First-principles data

| crystal | space group | system | theory | remark | maximum long-time d-shell magnetic moment in the paramagnetic phase [μB] | instantaneous d-shell moment (maximum over sites) [μB] |
|---|---|---|---|---|---|---|
| FePt4Zn | P4/mmm | (110) surface, 5.8 Å film | PBEsol+DMFT | - | 3.058 | 3.182 |
| LiLa2FeO6 | #148 | Cu incorporated on the Fe sublattice, on 1 of 4 sublattice sites | PBEsol+DMFT | not the ground state | 2.838 | 3.105 |
| InCrO2 | #166 | Mg incorporated on the Cr sublattice, on 1 of 7 sublattice sites | PBEsol+DMFT | - | 2.918 | 3.068 |
| Ni2In3 | P-3m1 | - | PBEsol+DMFT | - | 0.037 | 0.953 |
| rutile molybdenum(IV) oxide (110) surface | #136 | 3.5 Å thick film | PBEsol+DMFT | - | 1.747 | 2.344 |
| Mg2FeO4 | #141 | Mn incorporated on the Mg sublattice, on 1 of 8 sublattice sites | PBEsol+DMFT | - | 4.585 | 4.627 |
| L12 CrPt3 | Pm-3m | Ag substituting for Cr, 1 in 8 | PBEsol+DMFT | - | 3.616 | 3.839 |
| CaMoO3 | Pnma | Sb substituting for Ca, 25% Sb | PBEsol+DMFT | - | 1.505 | 2.176 |